extra Zn atom in hydrogenated amorphous silicon carbide (SiC:H) with 42% H, ensemble mean over amorphous models, lowest-energy site in each
functional: DD-PBE0 on r2SCAN geometries
remark: not checked against measurements; the glass is a bond-switching model; a charge between them is left out, as it didn't stay on the guest
trap level Et − Ev (2+/0): 0.80 eV

amorphous Al2O3 with 7.2 OH per nm², tetrakis(dimethylamido)zirconium adsorbed, 1.11 nm² cell
functional: transition-state theory on optB88-vdW//r2SCAN+rVV10
remark: not checked against measurements; crowded by its periodic images; includes a surface proton's move; one patch of a glass that a learned potential made; the slab has a lower form
Ea(molecular desorption, 250 °C) in the Arrhenius rate law: 2.07 eV
log10 k_des (k_des in s⁻¹) for desorption of the intact molecule at 150 °C: -0.8
log10 k_des (k_des in s⁻¹) for desorption of the intact molecule at 250 °C: 3.9
log10 k_des (k_des in s⁻¹) for desorption of the intact molecule at 350 °C: 7.1
log10 k_des (k_des in s⁻¹) for desorption of the intact molecule at 450 °C: 9.4

amorphous InGaZnO4, In atom (with a share of the trapped electrons; neighbours O at 2.13, 2.19, 2.38 and 2.61 Å; nearest metal Zn at 2.94 Å; 2.87 Å from the defect) at interstitial H (charge -1; as a hydroxyl; nearest metals Ga at 2.4 Å, Ga at 2.6 Å, Zn at 2.9 Å, In at 2.9 Å and Zn at 3.0 Å)
functional: r2SCAN ΔSCF
remark: not checked against measurements; a learned potential made the glass; it may ionize in a larger cell; metals trap two of the electrons, and in HSE06 such forms are almost never as stable as charge +1; includes a lasting rearrangement of the glass; without the cell's charged background, about 0.2 eV higher per unit of positive charge
In 3d core-level shift (CLS) from the mean In binding energy in the pristine film: -0.94 eV

α-cristobalite SiO2(101) with 4.9 single silanols per nm², etch step (*O)3SiCl + HF(g) + H2O(g) → (*O)2SiClF + *OH + H2O(g) (HF breaking the Si-O back bond, with H2O as the proton's relay), 1.63 nm² cell
functional: rev-vdW-DF2//r2SCAN+rVV10
remark: r2SCAN+rVV10 missed its lab check on barriers; a better way to the gas may need less; a higher saddle may lie on the way; a lower path may exist
overall Ea (max. rise from any state to a later one, incl. desorption): 1.62 eV

hydroxylated monoclinic ZrO2(-111), with 4.5 bridging OH per nm², reaction Ru(tmm)(CO)3 → Ru(tmm)(CO)2* + CO (Ru(tmm)(CO)3 = tricarbonyl(trimethylenemethane)ruthenium) at a full inhibitor layer of bis(dimethylamino)dimethylsilane (bound by SiMe2(NMe2)2 + H* → SiC4H12N* + C2H7N; 2.3 per nm²), 1.33 nm² cell
functional: optB88-vdW//r2SCAN+rVV10
remark: not checked against measurements; from a constrained structure, not a true saddle; the reference layer relaxed to a lower form
apparent activation energy relative to the separated reactants: 5.35 eV
energy barrier with respect to the adsorbed state: 5.85 eV
shift of the transition-state energy by the inhibitor, inhibited less uninhibited surface, each at its best site: 4.72 eV

hydroxyl-terminated hexagonal La₂O₃(0001) with a surface OH density of 10.0 nm⁻², reaction O-H* + Ta(NtBu)(NEt2)3 → O-Ta(NtBu)(NEt2)2* + HNEt2 (first ligand exchange), surface cell area 1.20 nm²
functional: r2SCAN+rVV10
remark: not checked against measurements
pre-reaction adsorption energy, negative when bound: -1.60 eV
overall reaction energy, from separated reactants to separated products: -2.00 eV
E(separated products, best site found) − E(separated reactants): -2.27 eV
E_rxn with the gaseous product still adsorbed, relative to the separated reactants: -1.45 eV

Σ3 (112)[1-10] symmetric tilt grain boundary in rock-salt TiC
functional: PBEsol + Landauer transport
remark: the same calculation in r2SCAN missed its lab check on pure metals' clean boundaries
areal resistance: 24.5 fΩ m²
average reflection probability R: 88.8 %
ballistic Landauer conductance per unit area: 0.03632 ×10¹⁵ S/m²

Mo in Im3̄m, kink in the [11̄1]-oriented step on the (110) surface, stepped and kinked (17 14 5̄) surface, not reconstructed, inter-kink distance = 11.7 Å, terrace width = 9.1 Å, at the Mo site coordinated by 9 atoms within 3.25 Å
functional: DFT (PBEsol)
outward relaxation perpendicular to the vicinal surface relative to the bulk-terminated position: -0.16 angstrom
mean bond strain with respect to the bulk crystal: -1.9 %
centroid of the occupied d-projected DOS with respect to EF: -2.33 eV

zincblende AlAs, copper at an interstitial site (Cuᵢ)
functional: G0W0@r2SCAN + r2SCAN relaxation energies
remark: a lower state may be missing; less sure for a partly filled d or f shell; a charge may not be stable; not converged with the cell's size; not checked against measurements
trap level Et − Ev (0/1−): 2.31 eV

HfSiO4 in I41/amd, Ti on Hf's site, with the pure elements as reservoirs
functional: rev-vdW-DF2 with HSE06 band edges
remark: not checked against measurements
midgap formation energy: 2.35 eV
q minimizing the formation energy E_f(q) at EF = Eg/2 above the VBM: 0.00 e

gaseous CH3CHNC(N(CH3)2)NHCH(CH3)2
functional: ωB97M-V//ωB97X-D3(BJ)
remark: not checked against measurements
adiabatic IP: 4.59 eV

ZrO₂:Be (Pca2₁, 3.12% cation-site substitution, 1.56% of O sites vacant for charge balance), (111) epitaxial film, 0% biaxial strain, alloy modeled by one Zr₃₁BeO₆₃ SQS
functional: r2SCAN+rVV10
remark: not checked against measurements
computed Eg (counting any defect levels): 3.99 eV

[Hf(C₃H₂O₄)₂(H₂O)₃]⁰(aq), pentagonal bipyramidal, singlet, ligand bound by 4 carboxyl O; ligand, in any protonation state: malonate
functional: ωB97M-V/SMD//B3LYP-D4 with 12 explicit outer waters
net IAO charge on the outer-sphere waters: 0.24 e

gas-phase reaction RhI → Rh + I
functional: PBE0-D3(BJ)
remark: not checked against measurements; spin-orbit coupling is treated only roughly; a ground state's spin is unsure
BDE_298: 285.6 kJ mol⁻¹
entropy of reaction, ΔS_rxn (T = 298 K, P = 1 bar): 93 J/(mol K)

gas-phase reaction Si(NMe2)3(OEt) → Si(NMe2)3 + OEt
functional: r2SCAN-D4//PBE0-D3(BJ)
remark: not checked against measurements
BDE_298: 467.0 kJ mol⁻¹

gas-phase ion-pair formation e⁻ + Me2SO2 → CH3SO2⁻ + CH3⁺ + e⁻, parent molecule: dimethyl sulfone
functional: CCSD(T)//ωB97X-D3(BJ)
remark: not checked against measurements
thermodynamic energy threshold E_thr at 0 K: 10.35 eV